[r²SCAN molecular dynamics] bare Mo(100), recoil ejection of Mo from the surface, kick along the outward normal to the Mo atom, which has 9 Mo-Mo bonds to the surface and is outermost, 0.79 nm² cell at 0 K, one trajectory after a recoil of 6.766 eV: magnetic moment within the Mo's atomic spheres (at 15.36 fs) = 1.79 μB, magnetic moment within the Mo's atomic spheres (at 32.39 fs) = 3.36 μB, magnetic moment within the Mo's atomic spheres (at 48.56 fs) = 3.85 μB, magnetic moment within the Mo's atomic spheres (at 71.17 fs) = 4.18 μB, magnetic moment within the Mo's atomic spheres (at 98.31 fs) = 4.35 μB, magnetic moment within the Mo's atomic spheres (at 125.39 fs) = 4.43 μB